Computed values

PBEsol on r2SCAN+rVV10 geometries gives an isolated slab with 6 metal-atom layers built from bulk P21/c HfO2 in the (-111) orientation (2 Hf replaced by La in the middle of the film, with 1 O vacancy, per 44 Å² cell, no adsorbates) (remark: not checked against measurements) a La dissolution energy from hexagonal-phase La2O3, with monoclinic HfO2 as by-product of 0.997 eV per La and an abs. change in face-to-face E_vac offset (doped vs. undoped) of 0.33 eV.